First-principles data

With r2SCAN meta-GGA, we obtain for TiNi₂Si₃ (titanium nickel silicide) in I4/mmm, No. 139 a nearest neighbours (Ni–Si) of 2.17 Å and a nearest neighbours (Ti–Si) of 2.82 Å.
With r²SCAN+SOC, we obtain for ScFe₃B₂ (scandium iron boride) in P6/mmm, No. 191 a spin magnetisation of 0.84 T.
Calculations on RbNaMgO2 in C2/c with r2SCAN meta-GGA yield an electrons per atom (filled shells, Rb 4p) of 6.0, a band centre from the valence band top (filled shells, Rb 4p) of -10.39 eV, an electrons per atom (filled shells, O 2p) of 5.5 and a band centre from the valence band top (filled shells, O 2p) of -0.86 eV.
Calculations on Nb3WSe8 in Cm with r²SCAN+rVV10 yield a field gradient Vzz (W) of -17.6 ×10²¹ V/m² and a field gradient's asymmetry (W) of 0.24.
Calculations on C₁₇H₁₂Br₂N₄O₂S in P-1, No. 2 with r²SCAN+rVV10 yield an electrons per atom (filled shells, N 2p) of 3.3, a band centre from the valence band top (filled shells, N 2p) of -4.66 eV, an electrons per atom (filled shells, S 3p) of 3.8, a band centre from the valence band top (filled shells, S 3p) of -3.76 eV, an electrons per atom (filled shells, Br 4p) of 5.0 and a band centre from the valence band top (filled shells, Br 4p) of -2.18 eV.
With r²SCAN+rVV10, we obtain for CsTbS₂ (cesium terbium sulfide) in P6₃/mmc, No. 194 an electrons per atom (filled shells, Cs 5p) of 5.9, a band centre from the valence band top (filled shells, Cs 5p) of -7.89 eV, an electrons per atom (filled shells, Tb 5d) of 1.8, an electrons per atom (filled shells, S 3p) of 4.9 and a band centre from the valence band top (filled shells, S 3p) of -1.32 eV.
Calculations on LaPdIn in P-62m with r2SCAN meta-GGA yield a bulk modulus of 80 GPa.
With r2SCAN meta-GGA, we obtain for the Ca-Pd-Ga-Al compound Ca₂Pd₃Ga₄Al in P-4m2, No. 115 a formation energy of -0.7 eV per atom.